Calculated properties

2H-phase MoSe2 (P63/mmc) with 6.25% substitution of Br for Se (dopant density 2.0×10²¹ cm⁻³), bulk layered material, ordered neutral dopants, lattice constants fixed at pristine r2SCAN+rVV10 values, SOC neglected | r²SCAN on r²SCAN+rVV10 geometries (remark: not checked against measurements) | Fermi level above the conduction band edge (undoped host with as many electrons in rigid bands): 0.228 eV | density of states at the Fermi level (undoped host with as many electrons in rigid bands): 2e+22 per eV per cm³